With r2SCAN+rVV10, we obtain for the Mg(In) defect in AuAg₃In (R3m, No. 160) (1 of 7 replaced) (remark: doubtful) a substitutional energy of -0.65 eV.
With r2SCANh, we obtain for the neutral V(Sc) defect (next to 5 Cl and 1 Ni) in Sc₇NiCl₁₂ (R-3, No. 148) (calculated in a cell of 40 atoms) a total spin magnetic moment of the cell of 1 Bohr magnetons and a maximum local spin moment of 0.630 Bohr magnetons.
Calculations on monoclinic Ba₂BiSbO₆ with r2SCAN yield an E_f of -2.29 eV per atom.
Calculations on the neutral V(Al) defect in HfAuAl (P-6m2, No. 187) (36-atom supercell, referenced to the pure elements) with MACE-MPA-0 (machine-learned potential) yield an E_f of 1.97 eV.
With MACE-MPA-0 (machine-learned potential), we obtain for SrCa₂Pd₂ (P4/mbm, No. 127) (remark: without LO-TO splitting) a highest optical phonon frequency at Γ of 173 cm^-1.
Calculations on the neutral V(Cu) defect (site 2 of 4) in IrCu₇ (P4/mmm, No. 123) (32-site supercell, μ_Cu at the Cu-rich limit) with r2SCAN yield an E_f of 1.20 eV.
Calculations on a sheet of TaSeTe (P3m1) (1 layer) with rev-vdW-DF2 (remark: doubtful: it includes the strain energy of another functional's geometry) yield an E_f of -0.43 eV per atom.
With r2SCAN, we obtain for a neutral Cs vacancy in CsNa2SbSe4 (I-42m) (32-atom cell) (remark: doubtful: the moment doesn't fit the electron count, so bands are partly filled on this k-mesh) a total spin magnetic moment of the cell of 0.836 Bohr magnetons and a maximum local spin moment of 0.081 Bohr magnetons.
With HSE06, we obtain for the Ti₂Nb₂C₃N(11-20) surface (R-3m, No. 166) (6.2 Å thin film) a vacuum work function of 3.83 eV.
With MACE-MPA-0 (machine-learned potential), we obtain for the neutral Se(Mo) defect in WMoSe₄ (R3m, No. 160) (24-atom supercell, referenced to the pure elements) (remark: doubtful: it includes the strain energy of another functional's geometry) an E_f of 4.42 eV.
Calculations on a neutral Ni-on-Pb antisite (7-fold site) in La4Ni3Pb4 (R3) (33-atom cell, from the pure elements) with PBEsol yield an E_f of -0.59 eV.
With HSE06, we obtain for the (11-20) surface of Sr2NiCu (R3m) (8.3 Å film) a density of electronic states g(E) within roughly 0.2 eV on either side of the Fermi level of 0.549 states/eV per atom.
Calculations on the F(N) defect in NbMoN₂ (P6₃/mmc, No. 194) (25% F-doped) with r2SCAN yield a cell length a of 2.892 Å and a ΔV/V (per-atom volumes) of 18.38 %.
Calculations on the neutral V(Te) defect in Pd₅Te (Cmmm, No. 65) (calculated in a cell of 36 atoms) with HSE06 yield a density of electronic states g(E) within roughly 0.4 eV on either side of the Fermi level of 0.580 states/eV per atom.
Calculations on Nb₂W₂S₇Se (P1, No. 1) with HSEsol yield a density of electronic states g(E) within roughly 0.4 eV on either side of the Fermi level of 0.342 states/eV per atom.
Calculations on the (010) surface of Cu2SiTe3 (Fdd2) (6.2 Å film) with PBEsol yield an average nearest-neighbor distance of 2.467 Å, a slab thickness d between the centres of the outermost atoms of 4.687 Å and a smallest interatomic separation of 2.344 Å.